Computed values

BaHoAgSe3 (space group Cmcm), temperature: 300, carriers: holes, doping: 19; AMSET in r2SCAN with spin-orbit coupling; μ_h (AMSET, 300 K): 20 cm2/V·s; thermoelectric power from AMSET for 10¹⁹ holes/cm³ at 300 K: 225 μV K⁻¹; maximum p-type power factor at 300 K from AMSET: 8.7 μW/(cm K²)